DFT results

- diamond cubic Si [Fd-3m], Au on Si's site next to interstitial Li, charge -2, atom: Si with 3 Si at 2.33 to 2.36 Å, 1 Au at 2.40 Å and 1 Li at 2.69 Å, 2.4 Å from the defect: HSE06 ΔSCF on r2SCAN geometries (remark: such values missed their lab check; one k-point can split like atoms by about 0.3 eV; the frozen core may make Si's shifts 10 to 20% too large) E$_{B}$(Si 2p) − E$_{B}$(Si 2p, perfect crystal) -1.15 eV
- heterostructure of SiO$_{2}$ on 4H-SiC with (11$\bar{2}$0) substrate orientation, Si atom (bonded to 4 O at 1.58 to 1.62 Å; 3.8 Å from the defect's centre; 3.3 Å into the amorphous SiO2 from the other interface) at interstitial C (charge +2; 3.9 Å into the amorphous SiO2 from the interface) in a stack: r2SCAN ΔSCF on HSE06 geometries (remark: atoms' shifts narrowly missed their lab check; one small model of the interface; includes a wider rearrangement of the stack; not converged with the cell's size; the frozen core made Si's shifts 12% too large in test molecules) defect-induced shift in the Si 2p binding energy of the same atom 0.18 eV
- amorphous Hf0.5Zr0.5O2 on amorphous SiO2, Si atom (bonded to 3 O at 1.63 to 1.68 Å and 1 Si at 2.58 Å; 1.4 Å from the defect's centre; 2.0 Å into the amorphous SiO2 from the interface) at an O vacancy (charge 0; 3.1 Å into the amorphous SiO2 from the interface) in a stack: PBEsol ΔSCF on HSE06 geometries (remark: atoms' shifts narrowly missed their lab check; one small model of the interface; the frozen core made Si's shifts 12% too large in test molecules) Si 2p core-level shift with respect to the mean binding energy in the interior of a-SiO$_{2}$ without the defect -0.40 eV, Si 2p initial-state shift with respect to the average binding energy in the interior of the amorphous SiO$_{2}$ without the defect 0.39 eV, Si 2p final-state shift, referenced to the mean peak position in the interior of the pristine amorphous SiO$_{2}$ -0.79 eV
- SiO$_{2}$ on polar Al$_{0.25}$Ga$_{0.75}$N surfaces, added Si atom (bonded to 4 N at 1.72 to 1.97 Å; 1.6 Å into the Al0.25Ga0.75N from the interface at the metal face (0001) of Al0.25Ga0.75N) at a Ga dangling bond (backed by three N) with Si in place of the Ga (charge +2; 1.6 Å into the Al0.25Ga0.75N from the interface at the metal face (0001) of Al0.25Ga0.75N) in a stack: r2SCAN ΔSCF on HSE06 geometries (remark: atoms' shifts narrowly missed their lab check; one small model of the interface; the frozen core made Si's shifts 12% too large in test molecules; includes this model's interface dipole) Si 2p core-level shift with respect to the mean binding energy in the interior of a-SiO$_{2}$ without the defect 0.53 eV
- bilayer of a-ZrO$_{2}$ on top of a-SiO$_{2}$, Si atom (bonded to 3 O at 1.66 to 1.70 Å and 1 Zr at 2.88 Å; 1.4 Å from the defect's centre; 0.9 Å into the amorphous SiO2 from the interface) at an O vacancy (charge 0; 0.3 Å into the amorphous ZrO2 from the interface) in a stack: PBEsol ΔSCF on HSE06 geometries (remark: atoms' shifts narrowly missed their lab check; one small model of the interface; the frozen core made Si's shifts 12% too large in test molecules) Si 2p core-level shift with respect to the mean binding energy in the interior of a-SiO$_{2}$ without the defect -1.71 eV, Si 2p initial-state shift with respect to the average binding energy in the interior of the amorphous SiO$_{2}$ without the defect -0.91 eV, Si 2p final-state shift, referenced to the mean peak position in the interior of the pristine amorphous SiO$_{2}$ -0.80 eV
- N-incorporated SiO$_{2}$ on Si(001), Si atom (bonded to 1 O at 1.66 Å, 1 N at 1.70 Å and 2 Si at 2.33 to 2.42 Å; bonded to the added N; 1.1 Å into the Si from the interface) at a regular Si-Si bond with added N (charge -1; 1.0 Å into the Si from the interface) in a stack: HSE06 ΔSCF (remark: atoms' shifts narrowly missed their lab check; one small model of the interface; the frozen core made Si's shifts 12% too large in test molecules) defect-induced shift in the Si 2p binding energy of the same atom -0.18 eV
- Si3N4 on the polar faces of Al0.25Ga0.75N, Si atom (bonded to 4 N at 1.69 to 1.77 Å; 1.7 Å from the defect's centre; 4.3 Å into the amorphous Si3N4 from the interface at the N face (000-1) of Al0.25Ga0.75N) at an N dangling bond (backed by two Si) (charge 0; spin moment 1 μB; 3.4 Å into the amorphous Si3N4 from the interface at the N face (000-1) of Al0.25Ga0.75N) in a stack: HSE06 ΔSCF (remark: atoms' shifts narrowly missed their lab check; one small model of the interface; the mean of any spin-split line; the frozen core made Si's shifts 12% too large in test molecules) Si 2p core-level shift with respect to the mean binding energy in the interior of a-Si$_{3}$N$_{4}$ without the defect 0.14 eV
- SiO$_{2}$/Si$_{0.5}$Ge$_{0.5}$(001) system with the in-plane lattice parameter fixed to that of Si, Si atom (bonded to 1 H at 1.46 Å and 3 O at 1.62 to 1.64 Å; bonded to the added H; 2.0 Å into the amorphous SiO2 from the interface) at interstitial H (charge 0; spin moment 1 μB; 1.8 Å into the amorphous SiO2 from the interface) in a stack: r2SCAN ΔSCF on HSE06 geometries (remark: atoms' shifts narrowly missed their lab check; one small model of the interface; the alloy is an ordered stand-in; the mean of any spin-split line; the frozen core made Si's shifts 12% too large in test molecules) defect-induced shift in the Si 2p binding energy of the same atom 0.18 eV
- HfO2/SiO2 on Si0.75Ge0.25(001) strained to Si, Si atom (bonded to 1 H at 1.49 Å, 1 O at 1.68 Å, 1 Si at 2.34 Å and 1 Ge at 2.42 Å; bonded to the added H; 0.3 Å into the Si0.75Ge0.25 from the Si0.75Ge0.25/SiO2 interface at the channel's upper face) at an O vacancy with added H and OH (charge 0; 0.2 Å into the amorphous SiO2 from the Si0.75Ge0.25/SiO2 interface at the channel's upper face) in a stack: PBEsol ΔSCF on HSE06 geometries (remark: atoms' shifts narrowly missed their lab check; one small model of the interface; the alloy is an ordered stand-in; the frozen core made Si's shifts 12% too large in test molecules) Si 2p binding energy minus its average over interior sites of the Si$_{0.75}$Ge$_{0.25}$ without the defect 1.08 eV, Si 2p initial-state shift with respect to the average binding energy in the interior of the Si$_{0.75}$Ge$_{0.25}$ without the defect 0.69 eV, final-state contribution to the Si 2p binding-energy shift relative to the mean line inside defect-free Si$_{0.75}$Ge$_{0.25}$ 0.39 eV
- HfO$_{2}$ on (001)-oriented Si, Si atom (bonded to 1 O at 1.70 Å and 2 Si at 2.41 to 2.43 Å; 3.9 Å from the defect's centre; 0.3 Å into the Si from the interface) at an O vacancy with added H (charge +1; 1.7 Å into the amorphous HfO2 from the interface) in a stack: PBEsol ΔSCF on HSE06 geometries (remark: atoms' shifts narrowly missed their lab check; one small model of the interface; atoms move off their sites; the passivant doesn't stay bonded at the defect; the frozen core made Si's shifts 12% too large in test molecules) ΔE$_{B}$(Si 2p) referenced to the mean E$_{B}$ inside the Si without the defect 1.11 eV, initial-state (IS) core-level shift ΔE$_{IS}$ of Si 2p, with the mean binding energy inside the defect-free silicon taken as zero 1.02 eV, final-state contribution to the Si 2p core-level shift relative to the mean line inside defect-free Si 0.09 eV
- SiO$_{2}$/Si$_{0.75}$Ge$_{0.25}$(001) system with the in-plane lattice parameter fixed to that of Si, Si atom (bonded to 3 O at 1.63 to 1.65 Å and 1 Si at 2.52 Å; 1.3 Å from the defect's centre; 4.7 Å into the amorphous SiO2 from the interface) at an O vacancy (charge 0; 5.6 Å into the amorphous SiO2 from the interface) in a stack: HSE06 ΔSCF (remark: atoms' shifts narrowly missed their lab check; one small model of the interface; the alloy is an ordered stand-in; the frozen core made Si's shifts 12% too large in test molecules; includes this model's interface dipole) Si 2p binding energy minus its average over interior sites of the Si$_{0.75}$Ge$_{0.25}$ without the defect 3.57 eV
- monoclinic HfO$_{2}$(001) slab supported on non-crystalline SiO$_{2}$, Si atom (bonded to 3 O at 1.62 to 1.64 Å and 1 Si at 2.32 Å; 1.4 Å from the defect's centre; 6.7 Å into the amorphous SiO2 from the other interface) at an O vacancy (charge 0; 6.2 Å into the amorphous SiO2 from the interface) in a stack: r2SCAN ΔSCF on HSE06 geometries (remark: atoms' shifts narrowly missed their lab check; one small model of the interface; the frozen core made Si's shifts 12% too large in test molecules) defect-induced shift in the Si 2p binding energy of the same atom -0.81 eV